DFT results

tetragonal BCuHgS4Zn (I-4, tetragonal), cell parameters taken from CuZnHgBSe4 | PBE0 | calculated smallest direct gap 2.024 eV
monoclinic AsSe2 (C2/m, monoclinic), under 4 GPa | HSE06+D3(BJ) | calculated smallest direct gap 1.123 eV